{"formula": "YVO3", "sg": "Pnma", "case": "(001) surface, 10.4 Å film", "xc": "DFT-r2SCAN", "mean nearest-neighbor separation [Å]": 2.013, "film thickness (nucleus to nucleus) [Å]": 9.505, "separation of the closest pair of atoms [Å]": 1.877}
{"formula": "Zr₃Pd₅(110) slab", "sg": "P4/mmm", "case": "12.2 Å film", "xc": "DFT-r2SCAN", "mean nearest-neighbor separation [Å]": 2.738, "film thickness (nucleus to nucleus) [Å]": 9.771, "separation of the closest pair of atoms [Å]": 2.667}